crystal & space group & theory & remark & result \\
\hline
elemental silicon-II & - & optB88-vdW & - & density of states within about 0.2 eV of the Fermi level 0.356 states/eV per atom; mean Fermi velocity 12.64 10⁵ m/s; Drude plasma energy (mean over directions) 10.38 eV; Drude plasma energy (in the basal plane) 10.30 eV; Drude plasma energy (along c) 10.53 eV; resistivity times mean free path, ρλ (mean over directions) 6.382 10⁻¹⁶ Ω m² \\
SnGe₅Si₂ & P3m1 & PBEsol & - & density of states within about 0.2 eV of the Fermi level 0.096 states/eV per atom \\
WN & P63mc & rVV10 & - & density of states within about 0.2 eV of the Fermi level 0.734 states/eV per atom \\
FeB-type LaCu & - & PBEsol & doubtful & density of states within about 0.2 eV of the Fermi level 0.687 states/eV per atom \\